DFT results

Formula  Symmetry  Case  Theory  Remark  Slope of the formation energy with tensile biaxial strain in the (001) plane (charge 0) [meV/%]  Slope of the formation energy with tensile strain under uniaxial stress along [100] (charge 0, minimum over orientations) [meV/%]  Slope of the formation energy with tensile strain under uniaxial stress along [100] (charge 0, maximum over orientations) [meV/%]
α-aluminum(III) oxide  R3̄c, rhombohedral  (Va_{O} + Zn_{Al}) complex, lowest-energy configuration for each charge state  DD-r²SCAN  the supercell may bias an open shell's anisotropy; not checked against measurements  -95  -68  7